First-principles data

gaseous TaHF (name: fluorohydridotantalum) was studied in CCSD(T)//ωB97X-D3(BJ) (remark: not checked against measurements), where its VDE (anion) equals 1.27 eV.

An H atom (neighbours In at 1.73 Å (which has 4 O); nearest O at 2.27 and 2.79 Å) at an O vacancy holding one H (charge +1; as H on metal; the missing O was bonded to 3 Ga and 1 Zn; nearest metals Ga at 2.1 Å, Zn at 2.2 Å, Ga at 2.4 Å, Ga at 2.5 Å and Ga at 3.1 Å) in low-density non-crystalline InGaZnO4 (mass density 5.53 g/cm³) was studied in r2SCAN meta-GGA (remark: such values missed their lab check, which had only other elements; a learned potential made the glass; the structure isn't a minimum in HSE06), where its ²H C_Q equals 0.053 MHz and its EFG asymmetry parameter η equals 0.05.

Within r2SCAN on r2SCAN+rVV10 geometries, a surface O atom (bonded to H and Hf, and to C of the adsorbate; donating an H bond to O; 0.4 Å below the adsorbate-free surface's top heavy atom) beside intact adsorbed MeCHO on non-crystalline HfO2 carrying 6.7 OH per nm² of surface (surface coverage 0.84 nm⁻²) (remark: one small patch, and a learned potential made the glass; a bond of the surface opens) is found to have a ground-state QTAIM charge of O of -1.23 e and a final-state partial charge on O from Bader analysis, including the charge of the core hole of -0.74 e.

An O atom (neighbours Ga at 1.83 Å (which has 3 O), Zn at 1.95 Å (4 O), In at 2.16 Å (6 O); 2.6 Å from the defect) at an O vacancy (charge +1; the missing O was bonded to 1 In, 1 Ga and 1 Zn; nearest metals Ga at 1.6 Å, Zn at 1.7 Å, In at 2.3 Å, Zn at 3.4 Å and In at 3.5 Å) in amorphous In-Ga-Zn oxide (In:Ga:Zn = 5:1:3) was studied in r2SCAN meta-GGA (remark: a learned potential made the glass; it may ionize in a larger cell; this form is never the stable one in HSE06), where its l = 0 component of the spin population in the atom's PAW augmentation sphere equals 0.005 electrons and its l = 1 projected spin population in the atom's PAW augmentation sphere equals 0.052 electrons.

acetone adsorbed on Si0.5Ge0.5(100)-(2×1), with one H on each dimer atom (coverage 0.82 per nm², reacted: C3H7O (with H from the surface, on Si)) was studied in rev-vdW-DF2//r2SCAN+rVV10 (remark: not checked against measurements; one random arrangement of the alloy; other products may be lower), where its reactive adsorption energy E_ads vs. gas-phase adsorbate (more negative = stronger binding) equals -1.65 eV.

Within ωB97M-V//r2SCAN+rVV10, AlCl3 adsorbed on β-Si3N4(0001) with 6.0 Si-H and 6.0 NH per nm² (coverage 0.67 per nm², intact) (remark: not checked against measurements) is found to have an adsorption energy relative to ½ Al2Cl6 of -0.97 eV.

the gas-phase ion-pair formation e⁻ + SiEtCl2 → SiCl2⁻ + C2H5⁺ + e⁻ was studied in ωB97M-V//ωB97X-D3(BJ) (remark: not checked against measurements), where its thermochemical threshold E_th(0 K) equals 8.67 eV.

Within r2SCAN+rVV10, an unsupported ultrathin film of alpha-phase Al2O3 (corundum, R-3c) consisting of 8 cation layers parallel to (0001) (indexed with a = 4.8 Å, b = 4.8 Å, c = 13.0 Å, coverage of 1 NH3 per 20 Å² on each surface) (remark: not checked against measurements) is found to have a ⟨M–NH3⟩ bond length for surface NH3 on 1 metal center of 2.03 Å, a mean Bader charge q_B of surface NH3 ligands bound to 1 metal centre of -0.01 e, a mean bond distance from surface O to its 3 nearest-neighbor cations of 1.81 Å and an average Bader charge on surface O atoms bonded to 3 cations of -1.65 e.

Within one-shot HSE06 on r2SCAN+rVV10 orbitals and geometries, a freestanding Hf0.5Zr0.5O2 membrane with (101) faces and 5 cation layers, derived from the tetragonal P42/nmc polymorph (uncapped, strained +3% along both in-plane axes, Hf and Zr each occupying every other cation plane, face indexed on a 3.6 × 3.6 × 5.2 Å lattice) (remark: not checked against measurements; it may have no barrier to the lower form; only metastable) is found to have a surface energy γ (mean of both faces, relative to the equally strained crystal) of 1.27 J/m² and an E − E_bulk(monoclinic P21/c, unstrained) of 540.7 meV per cation.

Within rev-vdW-DF2, an adsorbate layer of NO on NiSi2(111) with Si termination (slab cell with a surface area of 1.15 nm²) (remark: not checked against measurements; the surface itself rearranges; lies above a mixture of thinner and denser layers in rev-vdW-DF2) is found to have a mean adsorption energy per adsorbate at 3.5 per nm² (negative values mean binding) of -1.79 eV and a mean adsorption energy per adsorbate at 5.2 per nm² (negative values mean binding) of -2.00 eV.

The reaction [C6H4N3]* + HfCl4 → Cl* + [C6H4N3]HfCl3 at a full inhibitor layer of benzotriazole (bound by benzotriazole + OH* → C6H4N3* + H2O; 2.1 per nm²), less one molecule per cell, on amorphous SiO2 with 4.1 OH per nm² (1.45 nm² cell) was studied in optB88-vdW//r2SCAN+rVV10 (remark: not checked against measurements; an unconfirmed saddle; one patch of a glass that a learned potential made; the reference layer relaxed to a lower form; the slab has a lower form), where its E_TS − E(separated reactants) equals 0.20 eV and its activation barrier relative to the adsorbed state equals 1.58 eV.

Within r2SCAN + Landauer transport, the Σ7 (321)[-111] symmetric tilt grain boundary in rock-salt TiN (remark: this method missed its lab check on pure metals' clean boundaries; may not be converged) is found to have a resistance-area product of 1.05 fΩ m², a mean probability of electron backscattering at the interface of 57.4 % and a G/A (Landauer) of 0.5448 ×10¹⁵ S/m².